Simulation summary

r2SCAN+rVV10 shifted to the HSE06 gap gives CsK3Na2Bi2 (P3m1) a calculated onset above band gap of 0.22 eV, an onset of direct absorption at 10 per μm of 1.78 eV, a direct absorption at 589 nm of 34 per μm and an efficiency of an ideal solar cell 0.5 μm thick by direct absorption of 10.5 %.

r2SCAN+rVV10 shifted to the HSE06 gap predicts that GeTe2 (Fdd2) has a calculated onset above band gap of 0.08 eV, an onset of direct absorption at 10 per μm of 1.83 eV, a direct absorption at 589 nm of 18 per μm and an efficiency of an ideal solar cell 0.5 μm thick by direct absorption of 31.2 %.